Simulation summary

| Crystal | System | Functional | Remark | Scatter (1σ) of the core-level Ga 2p binding-energy shift (over 6 sites where that is Ga) [eV] |
|---|---|---|---|---|
| non-crystalline InGaZnO₄ formed by cooling at 3 kelvin per picosecond | metal atom (of those within 4 Å) whose 1s level changes most at an O vacancy (charge +2) | HSE06 ΔSCF on r2SCAN geometries | not checked against measurements; a learned potential made the glass; some sites aren't minima in HSE06; some sites include a lasting rearrangement of the glass | 0.58 |